Within DFT-LDA, monoclinic PtAl7 (No. 10) is found to have a volume of 15.2 Å³/atom.